{"formula": "L12 CrNi₃", "xc": "rev-vdW-DF2", "net spin moment [Bohr magnetons per atom]": 0.5}
{"formula": "α-AgGaO₂", "xc": "HSE06 hybrid DFT", "theoretical band gap [eV]": 2.0, "experiment": "band gap = 2.38 eV (α, delafossite)"}
{"formula": "Po3TeSe8", "sg": "C2", "xc": "r²SCAN+D3(BJ)", "theoretical band gap [eV]": 0.8}
{"formula": "Ga₃Al₅N₈ (gallium aluminum nitride)", "sg": "P3m1, trigonal", "xc": "HSE06 hybrid DFT", "theoretical minimum direct band gap [eV]": 4.365}
{"formula": "Ga₂AlPSb₂", "sg": "P3m1, trigonal", "xc": "r2SCAN meta-GGA", "lowest ω_opt(Γ) (< 0 if imaginary) [cm^-1]": 47.48}
{"formula": "NbIrSn", "sg": "F-43m", "case": "-1.6% biaxial strain in the (001) plane", "xc": "r2SCAN meta-GGA", "volume [Å³ per atom]": 20}
{"formula": "MgHgZn₂S₄ (magnesium mercury zinc sulfide)", "sg": "R3m, rhombohedral", "case": "ε_biax = -2.4% in the (0001) plane", "xc": "DFT (PBEsol)", "E_strain [meV atom⁻¹]": 9.072, "half-trace of the in-plane stress tensor (compression negative) [GPa]": -2.872}
{"formula": "NbTiSi (niobium titanium silicide)", "sg": "I4/mmm, tetragonal", "xc": "HSE06 hybrid DFT", "average DOS within approximately ±0.4 eV of the Fermi level [states/eV per atom]": 0.460}
{"formula": "MgCd₄Se₄S", "sg": "P1, triclinic", "xc": "r2SCAN meta-GGA", "formation energy from the elements [eV atom⁻¹]": -0.9}
{"formula": "NaK₂Br₃ (sodium potassium bromide)", "sg": "I4/mmm, tetragonal", "xc": "HSE06 hybrid DFT", "remark": "doubtful: it includes the strain energy of another functional's geometry", "formation energy from the elements [eV atom⁻¹]": -1.8}
{"formula": "Sc₂AlF₉ (scandium aluminum fluoride)", "sg": "P-3m1, trigonal", "case": "ε_biax = -0.8% in the (0001) plane", "xc": "DFT (PBEsol)", "lowest ω_opt(Γ) (< 0 if imaginary) [cm^-1]": 52.43, "average high-frequency dielectric constant": 2.160, "directionally averaged long-wavelength refractive index": 1.470, "birefringence Δn (ne − no)": 0.008}
{"formula": "Cs₃K₂AgSb₂ (cesium potassium silver antimonide)", "sg": "R-3m, rhombohedral", "xc": "r²SCAN+D4", "lowest ω_opt(Γ) (< 0 if imaginary) [cm^-1]": 35.60, "average high-frequency dielectric constant": 6.115, "directionally averaged long-wavelength refractive index": 2.473}